Calculated properties

| formula | space group | method | result |
|---|---|---|---|
| Tl2Pb2O3 | C2/c, monoclinic | r2SCAN | computed min. direct gap 1.76 eV; computed SOC-corrected band gap 1.50 eV |
| RbPH | P1, triclinic | r2SCAN+rVV10 | computed min. direct gap 2.17 eV |